BEEF-vdW predicts that the (100) surface of Rb2VCl3F [Immm] (10.5 Å film) (remark: not the ground state) has a largest spin moment on one atom of 2.668 μB.